| crystal | space group | case | method | result | measured |
|---|---|---|---|---|---|
| D03 CoFe3 | - | - | MEAM (force field) | volume per atom 11.6 Å³ per atom | - |
| (110) PdCo2 surface | I4/mmm | slab thickness = 5.5 Å | PBEsol | magnetic moment per atom 1.34 μB/atom | - |
| LaY3N4 | Pm-3m | - | r2SCAN | crystallographic density D_x 6.086 g/cc; average nearest-neighbor distance 2.506 Å; length of lattice vector a 5.013 Å; mean La–neighbor distance (6 nearest neighbors) 2.506 Å; mean Y–neighbor distance (6 nearest neighbors) 2.506 Å | - |
| KCl | Pm-3m | - | LDA | K_0 30 GPa | bulk modulus = 22.2 GPa (CsCl structure, high-pressure phase, equation-of-state fit extrapolated to zero pressure, high-pressure X-ray diffraction) |
| CsSb2S4 | P-1 | neutral Cs vacancy, 28 atoms/cell | PBE | net spin magnetisation per cell 0.999 μB; maximum spin magnetic moment on a single atom 0.271 μB | - |
| (001) PtRu2 surface | Immm | slab thickness = 12.4 Å | LDA | near-Fermi-level density of states (DOS, window half-width ≈ 0.2 eV) 1.472 states/eV per atom | - |
| Ge13Si | R3m | neutral Ge vacancy (site 2 of 13), 42 atoms/cell | r2SCAN | average nearest-neighbor outward relaxation at the defect site -0.336 Å; largest displacement of a host atom 0.367 Å | - |
| (0001) β-Si3N4 surface | - | slab thickness = 7.3 Å | PET-OMat-S (machine-learned potential) | γ_surf 2.72 J m⁻² | Si3N4 (phase not stated): mean surface energy = 1.8 J/m² (clean powder surface) |